Task: estimate the BLYP result for ilmenite-type zinc metatitanate.
Answer: hole eff. mass (directional harmonic avg.) 1.541 mₑ

Task: estimate the r2SCAN+D3(BJ) result for LiYBr4 (P2/m) (remark: doubtful).
Answer: hole eff. mass (directional harmonic avg.) 1.193 mₑ

Q: What does MS1 give for Sc5GaN6 (C2/m) (+2% biaxial strain in the (001) plane)?
A: The hole eff. mass (directional harmonic avg.) is 0.429 mₑ.

Task: estimate the optB88-vdW result for W3SSe5 (Cm).
Answer: hole eff. mass (directional harmonic avg.) 0.828 mₑ

Task: estimate the LDA result for S (sulfur) (P3_221) (under biaxial strain of +4.5% in the (11-20) plane).
Answer: hole eff. mass (directional harmonic avg.) 1.564 mₑ

Q: What does PBEsol give for ordered ZnS0.5Te0.5 (I-42d)?
A: The hole eff. mass (directional harmonic avg.) is 0.288 mₑ, the polycrystalline shear modulus in the Voigt-Reuss-Hill approximation is 28.74 GPa, the Young's modulus (Voigt–Reuss–Hill average) is 74.80 GPa, the C11 is 87.04 GPa and the C12 is 49.67 GPa.

Q: What does r2SCAN give for ordered Sc0.6In0.2Ga0.2N (Imm2) (under biaxial strain of -4.5% in the (001) plane)?
A: The hole eff. mass (directional harmonic avg.) is 0.461 mₑ, the ΔE vs. the undeformed cell is 72.11 meV atom⁻¹ and the mean in-plane stress σ∥ (positive = tensile) is -23.61 GPa.

Q: What does optB88-vdW give for Ga2STe2 (Imm2) (under biaxial strain of +1.5% in the (100) plane)?
A: The hole eff. mass (directional harmonic avg.) is 0.441 mₑ.

Task: estimate the r2SCAN result for Cs2SnPbSe6 (P1) (under biaxial strain of +1% in the (001) plane).
Answer: hole eff. mass (directional harmonic avg.) 1.898 mₑ

Q: What does r2SCAN give for MgNa2SnSe4 (I-4)?
A: The hole eff. mass (directional harmonic avg.) is 0.650 mₑ, the polycrystalline shear modulus in the Voigt-Reuss-Hill approximation is 7.30 GPa, the Young's modulus (Voigt–Reuss–Hill average) is 19.86 GPa, the C11 is 50.78 GPa and the C12 is 22.17 GPa.

Q: What does mBJ give for Ca2MgSO6 (Fm-3m) (remark: doubtful)?
A: The hole eff. mass (directional harmonic avg.) is 1.305 mₑ.

Task: estimate the LDA result for Cl (chlorine) (Cmce) (+0.75% strain applied along the [100] axis) (remark: doubtful).
Answer: hole eff. mass (directional harmonic avg.) 7.553 mₑ

Q: What does r2SCAN+D3(BJ) give for MoH3F3 (R3m)?
A: The hole eff. mass (directional harmonic avg.) is 1.559 mₑ.

Q: What does TM give for Cs2HfF4Br2 (C2/m) (remark: doubtful: it relaxed to a cell whose proportions differ from the given one's by over 8%)?
A: The hole eff. mass (directional harmonic avg.) is 1.765 mₑ.

Q: What does PBEsol give for CsPF4 (C2) (remark: doubtful)?
A: The hole eff. mass (directional harmonic avg.) is 5.264 mₑ.

Task: estimate the WC result for LuAlB2O6 (R-3) (remark: doubtful).
Answer: hole eff. mass (directional harmonic avg.) 2.194 mₑ